LaSi2/GaSb(001) contact by r2SCAN with HSE06 band edges (remark: this method failed a lab check: a barrier's change between two contacts on one III–V crystal; this method failed a lab check: a barrier's change between two nitrides or other such compounds on Si or Ge) => Schottky barrier to the conduction band -0.117 eV, Schottky barrier to the valence band 0.655 eV
P63/mmc Mg(0001) deposited on Fm-3m Al(111) by r2SCAN+rVV10 => ideal work of separation 1.43 J m-2, shortest nearest-neighbour distance across the interface 2.76 angstrom, contact potential difference Φ(Mg) − Φ(Al) -0.265 eV
I-43m Li3NbO4(110) on F-43m NbFeSb(110) by r2SCAN+rVV10 with HSE06 band edges => valence band lineup (Li3NbO4 measured from NbFeSb) -3.62 eV, conduction band lineup (Li3NbO4 measured from NbFeSb) 0.609 eV
Pmmn CrSBr(001) deposited on P63/mmc MoTe2(0001) by r2SCAN+rVV10 => ideal work of separation 0.221 J m-2, shortest nearest-neighbour distance across the interface 3.70 angstrom, interfacial dipole 0.450 eV
Fm-3m TaC(100) deposited on P-3m1 BaMg2As2(10-11) by r2SCAN+rVV10 (remark: this method failed a lab check: work of separation) => ideal work of separation 0.784 J m-2
P212121 GeF2(011) contacted by Immm V3B4(110) by r2SCAN+rVV10 with HSE06 band edges (remark: this method failed a lab check: a barrier's change between two metals on one substrate) => Schottky barrier to the conduction band 3.20 eV, Schottky barrier to the valence band 1.94 eV
Pm-3m HoTl(100) deposited on Fm-3m MgO(100) by r2SCAN+rVV10 => shortest nearest-neighbour distance across the interface 2.41 angstrom, interfacial dipole 2.42 eV
P-6m2 TaN(10-10) on Pm-3m Ca3PN(100) by r2SCAN+rVV10 => shortest nearest-neighbour distance across the interface 1.88 angstrom, interfacial dipole 3.63 eV
P63/mmc Al5C3N(0001)/P63mc ZnO(11-20) heterojunction, lattice match 3 by r2SCAN+rVV10 with HSE06 band edges => valence band lineup (Al5C3N measured from ZnO) 1.53 eV, conduction band lineup (Al5C3N measured from ZnO) 1.31 eV
P2/c ScTaO4(11-1) deposited on P21/c TaON(111) by r2SCAN+rVV10 => ideal work of separation 2.76 J m-2, shortest nearest-neighbour distance across the interface 1.99 angstrom, interfacial dipole -0.160 eV
In0.5625Al0.4375As0.5P0.5/In0.5Ga0.5As0.8125P0.1875 heterostructure, coherently strained to (001)-oriented InP by HSE06 with spin–orbit coupling => conduction band lineup (In0.5Ga0.5As0.8125P0.1875 measured from In0.5625Al0.4375As0.5P0.5) -0.541 eV, valence band lineup (In0.5625Al0.4375As0.5P0.5 measured from In0.5Ga0.5As0.8125P0.1875) -0.346 eV, theoretical energy gap of In0.5625Al0.4375As0.5P0.5 1.67 eV, theoretical energy gap of In0.5Ga0.5As0.8125P0.1875 0.789 eV
Fm-3m Au(100) deposited on Pnma GaO2H(100) by r2SCAN+rVV10 (remark: this method failed a lab check: work of separation) => ideal work of separation 0.494 J m-2
rhombohedral CoMn3Si4 [R3, No. 146] by r2SCAN meta-GGA => rigidity modulus 107 GPa, Young's modulus 269 GPa
Pn-3m SiC2N4(110) deposited on P-4m2 AlGaAs2(100) [zincblende (110)] by r2SCAN+rVV10 => ideal work of separation 0.850 J m-2, shortest nearest-neighbour distance across the interface 1.90 angstrom, interfacial dipole 1.11 eV
Ir(001) on top of BaF2(111) by r2SCAN+rVV10 (remark: this method failed a lab check: a work of adhesion's change between two substrates) => ideal work of separation 0.700 J m-2, W_ad (capped at 2γ_metal) 0.700 J m-2, contact angle 143 °
R-3m As(0001) deposited on F-43m AlP(110) by r2SCAN+rVV10 => shortest nearest-neighbour distance across the interface 2.37 angstrom, interfacial dipole -0.125 eV